Mn migration along the Σ5 (310)[001] symmetric tilt grain boundary in fcc Rh was studied in r2SCAN (remark: this method missed its lab check), where its Em of the Mn–vacancy complex on Rh sites, ∥ [001] equals 0.99 eV, its Em of the Mn–vacancy complex on Rh sites, ∥ [1-30] equals 1.12 eV, its diffusion barrier of the Mn interstitial or interstitialcy along [001] equals 0.54 eV and its diffusion barrier of the Mn interstitial or interstitialcy along [1-30] equals 0.57 eV.